Calculated properties

Task: estimate the PBEsol on rescaled r2SCAN geometries result for P bound to the Ni vacancy in cubic trinickel aluminide (space group Pm-3m) (P next to 8 Ni and 4 Al) (remark: not checked against measurements; run without spin, though r2SCAN would give the crystal moments).
Answer: ZPE-uncorrected E_bind(P_i–vacancy) with attraction taken as positive 3.11 eV and P–vacancy binding energy (relative to interstitial P, positive for attraction, with r2SCAN ZPE correction) 3.15 eV